DD-PBE0 on HSE06 geometries predicts that the Al–Sc complex (Al$_{\mathrm{Hf}}$–Sc$_{\mathrm{Hf}}$) in o-hafnium oxide (space group Pca2$_1$) (charge -1, spin 1/2, about C1 symmetry, nucleus: Hf with 7 O at 2.03 to 2.29 Å, 2.29 Å from the atom with the most spin) (remark: this charge is never the stable one; the electron may be partly the host's own) has an atomic spin population (Voronoi partitioning) of -0.006 electrons.
r2SCAN+rVV10 predicts that a gain peak (mostly the antisymmetric C-H stretch of CH2 bonded to two C; the higher in wavenumber of 2 such) in the infrared difference spectrum (after less before, reacting groups only, field normal to the surface, 20 cm-1 line width) of the step O-H* + Ir(MeCp)(chd) → O-Ir(chd)* + MeCpH (chd = 1,3-cyclohexadiene) on α-cristobalite SiO2(101) with 4.9 single silanols per nm² (1.6 nm² cell) (remark: not checked against measurements; the product may have lower forms) has an increase in infrared intensity per cell (equivalent single line of the same height) of 2.8 km/mol.